1. MnPd3Ge2 [P-62m]: r²SCAN modulus of elasticity in shear 45 GPa, modulus of elasticity 121 GPa